DFT results

When a free-standing Hf0.5Zr0.5O2 slab (parent phase: monoclinic P21/c, orientation: (111), cation layers: 6) (Hf/Zr alternate-plane ordering, clean, 2 Gd-for-Hf substitution and 1 V_O per 49 Å² surface unit cell, dopants in the surface cation plane) is calculated with r2SCAN+rVV10 (remark: not checked against measurements), the mean Gd ECoN is 5.6, the average nearest-neighbor bond length of Gd is 2.312 Å, the average Bader charge of Gd is 2.13 e, the distance between the two closest Gd atoms is 3.68 Å, the distance from the O vacancy to the nearest Gd atom is 1.90 Å and the mean change of the bond vectors well away from the dopants is 0.01 Å.